With harmonic transition-state theory on RPBE//rev-vdW-DF2, we obtain for the reaction cyclo[C(CH(CH3)2)CH2CH2CH(CH3)CH2CH2]* → cyclo[C(CH(CH3)2)CH2CH2CH(CH3)CH2CH]* + H* on Ru(10-15) a log10(kf/s⁻¹) at 200 °C of 13.0, a log10(kf/s⁻¹) at 300 °C of 13.1, a log10(kf/s⁻¹) at 400 °C of 13.1 and a log10 of the backward rate constant in site⁻¹ s⁻¹ at 300 °C and unit coverages of 4.3.